Q: What does PBE0-D3(BJ) give for the gas-phase reaction SnMe(NMe2)3 + NH3 → Sn(NH2)(NMe2)3 + CH4 (remark: not checked against measurements; the barrier from the reactants' complex may be much higher)?
A: The activation enthalpy at 298 K (one step, from separated reactants) is 151.9 kJ/mol and the activation entropy at 298 K and 1 bar (one step, from separated reactants) is -158 J/(mol K).

Task: estimate the rev-vdW-DF2 on r2SCAN+rVV10 geometries result for K adatom on freestanding 1T-PtSe2 (monolayer) with an isolated Pt vacancy (remark: not checked against measurements; the highest hop lies on one face, not in the crossing).
Answer: barrier to pass through the sheet from where it lands (from above) 1.22 eV and barrier to pass through the sheet from where it lands (from below) 1.43 eV

Q: What does rev-vdW-DF2//r2SCAN+rVV10 give for the reaction Cl* + H* → HCl(g) (recombinative desorption) at the two atoms of one dimer (C-Cl and C-H) on otherwise H-covered diamond(001)-2×1 (1.01 nm² cell) (remark: not checked against measurements)?
A: The reaction energy (to the separated products) is 3.03 eV.

Q: What does r2SCAN with HSE06 band edges give for a manganese dopant on a zinc site in indium gallium zinc oxide (ZnInGaO4) in R3m (remark: less sure for a partly filled d or f shell; the host's gap may be too narrow; this method missed its lab check)?
A: The transition level above valence band (+2/+1) is 1.23 eV, the transition level below conduction band (+2/+1) is 1.80 eV, the transition level above valence band (+1/0) is 2.53 eV and the transition level below conduction band (+1/0) is 0.50 eV.

Q: What does ωB97M-V/SMD//B3LYP-D4 give for the first intermediate in the aqueous cleavage of the Si-N bond of Si(NH2)2F-NH2 (a cluster model of silicon nitride) by HF2⁻ (3 further explicit waters, etchant at 1 mol/L, associative path; at this point: adduct)?
A: The Si-N Wiberg bond order (bond to the leaving group) is 0.77, the intrinsic atomic orbital charge on the central Si is 1.86 e and the intrinsic atomic orbital charge on the leaving N is -1.01 e.

Task: estimate the r²SCAN result for the Si-terminated fluorite CoSi2(111) / C54 TiSi2(001) junction (listed from the bottom up, matched at 7:4 surface cells, strained by up to 2.3%, each crystal's close-packed rows turned from the last one's by 10°, with a the shortest axis and c the longest) (remark: this method missed its lab check; an idealized interface).
Answer: work of adhesion (between the lower CoSi2 and the upper TiSi2) 2.46 J/m²

Task: estimate the r²SCAN result for a Ga atom (bonded to 5 O; 2.61 Å from the defect) at interstitial H (charge +1; as a hydroxyl; nearest metals Ga at 2.4 Å, Ga at 2.5 Å, Ga at 2.6 Å, Ga at 2.7 Å and Ga at 3.2 Å) in amorphous Ga2O3 (remark: such values missed their lab check; a learned potential made the glass).
Answer: quadrupole coupling C_Q of ⁷¹Ga 14.6 MHz and field-gradient asymmetry η 0.41

Q: What does transition-state theory with Eckart tunneling on PBE0-D3(BJ)//ωB97X-D3(BJ) give for the gas-phase reaction MoCp2 + SiH3OH → MoH(OSiH3)Cp2 (second reactant: a molecular model of a lone silanol, in its smallest model; surface modeled: silica) (remark: not checked against measurements; needs a change of spin, so may be far slower)?
A: The log10 of the rate constant in cm³ molecule⁻¹ s⁻¹ (100 °C, singlet path, high-pressure limit) is -20.2, the log10 of the rate constant in cm³ molecule⁻¹ s⁻¹ (200 °C, singlet path, high-pressure limit) is -19.3, the log10 of the rate constant in cm³ molecule⁻¹ s⁻¹ (300 °C, singlet path, high-pressure limit) is -18.6 and the log10 of the rate constant in cm³ molecule⁻¹ s⁻¹ (400 °C, singlet path, high-pressure limit) is -18.1.